DFT results

We ran TASK on CsRbSn4Br10 in I422 and found that its hole mass (harmonic mean over directions) is 1.967 m_e.

We ran r²SCAN on substitutional As on the O site (site 2 of 4) in Cs$_2$Li$_2$TiO$_4$ in P$\bar{1}$ (substitution level 1/16) and found that its lattice constant a is 5.764 Å, its lattice constant b is 5.925 Å, its lattice constant c is 10.17 Å, its mean distance from the doped site to its nearest neighbour is 2.500 Å and its change in volume per atom is 9.294 %.

When NbW$_3$S$_6$Se$_2$ in Imm2 is calculated with r²SCAN+D3(BJ), the lattice constant a is 3.245 Å, the lattice constant b is 24.88 Å and the lattice constant c is 5.619 Å.

When a neutral S vacancy in ThAsS in P4/nmm (24-atom cell, from the pure elements) is calculated with SG4, the defect formation energy is 4.42 eV.

We ran r²SCAN on substitutional Zn on the As site in Mn$_4$AlC$_2$As in P$\bar{6}$m2 (substitution level 1/4) and found that its lattice constant a is 2.913 Å, its lattice constant c is 12.45 Å, its mean distance from the doped site to its 6 nearest neighbours is 2.611 Å and its change in volume per atom is 0.054 %.

When a neutral P monovacancy (site 2 of 2) in β-KP$_2$SbSe$_6$ in P2$_1$ (40-atom supercell, referenced to the pure elements) is calculated with PBEsol, the defect formation energy is 1.60 eV.

We ran N12 on substitutional In on the Nb site in Heusler NbCo$_2$Al in Fm$\bar{3}$m (substitution level 1/8) (remark: doubtful: it includes the strain energy of another functional's geometry) and found that its substitution energy is 1.02 eV.

We ran BEEF-vdW on a (11$\bar{2}$0)-oriented Ga$_3$AlP$_2$Sb$_2$ surface in R3m (thickness t = 8.2 Å) and found that its ionization energy is 5.19 eV.